bare CoSi₂(111) slab whose topmost trilayer is Si–Co–Si, surface Co atom (bonded to H and 7 Si; 0.6 Å below the adsorbate-free surface's top heavy atom) beside reacted SiH2(NHtBu)2 (split into C8H21N2Si (on Co and Si) and H (on Co and Si)), coverage 0.91 per nm² by RPBE ΔSCF on r²SCAN+rVV10 geometries (remark: its lab check passed, but had no case like this; other products may be lower) => core-level Co 2p3/2 binding-energy shift (relative to the substrate's own line) -0.06 eV
clean Co(0001), surface Co atom (bonded to 9 Co, and to C of the adsorbate; 0.2 Å above the adsorbate-free surface's top heavy atom; one of 2 alike) beside intact adsorbed Mo(CO)6, coverage 1.19 per nm² by r²SCAN ΔSCF on r²SCAN+rVV10 geometries (remark: its lab check passed, but had no case like this; at best metastable, as a reacted form is lower; about the mean of a spin-split line) => core-level Co 2p3/2 binding-energy shift (relative to the substrate's own line) -0.09 eV, initial-state part of the Co 2p3/2 shift (relative to the substrate's own line) -0.16 eV, final-state (screening) part of the Co 2p3/2 shift (relative to the substrate's own line) 0.07 eV